First-principles data

Formula; Space group; Method; ΔHf [eV atom⁻¹]
Na3ScIn2S6; #12; DFT (r2SCAN); -1.39